r²SCAN predicts that Li on the Si site in Co2 Fe1 Si1 (Fm-3m) (1/8 substitution) has a substitution energy E_sub of 1.15 eV.

HSE gives the (100) surface of TiBi2 (Fddd) (8.6 Å film) (remark: doubtful: it includes the strain energy of another functional's geometry) a surface energy of 0.77 J/m2.